Calculated properties

Compound; Space group; Functional; Result
monoclinic ordered Hf2In0.5Al0.5; C2/m; r²SCAN; "Hf 5d projected DOS at the Fermi level (states/eV per Hf atom) 0.52; In 5s projected DOS at the Fermi level (states/eV per In atom) 0.020; In 5p projected DOS at the Fermi level (states/eV per In atom) 0.21; Al 3p projected DOS at the Fermi level (states/eV per Al atom) 0.24"
tetragonal MgCuGa5; P4/mmm; r²SCAN; "ωp 8.42 eV; rms electron group velocity at EF 11.8 ×10⁵ m/s; ρλ 8.64 ×10⁻¹⁶ Ω m²; minimum plasma energy ħω_p 8.32 eV; maximum plasma frequency 8.48 eV; ρλ along the most favorable axis 8.38 ×10⁻¹⁶ Ω m²"
cubic Ba2CmIrO6; Fm-3m; r²SCAN; "Cm magnetic moment 6.14 μB; site-projected magnetic moment of Ir -0.78 μB; site-projected magnetic moment of O -0.10 μB"
Rb4NiSbCl12; Cmmm; r²SCAN+U+rVV10; average spin moment ms per Ni site including the moments it induces 1 μB